According to DFT-LDA, ordered Cd0.5Hg0.5Se (R3m, No. 160) has a ΔE relative to Pmn21 of -0.98 meV atom⁻¹.